At the r2SCAN on HSE06 geometries level, the N-Zn pair (N_O–Zn_i) in ZnO (charge +2, spin 1/2, about C1 symmetry, nucleus: Zn with 4 O at 1.92 to 2.26 Å, 1 N at 2.11 Å and 5 Zn at 2.48 to 2.65 Å, part of the defect, 2.11 Å from the atom with the most spin) (remark: the sign means little, as η is near 1) shows a quadrupole coupling eQVzz/h of ⁶⁷Zn of 16.2 MHz.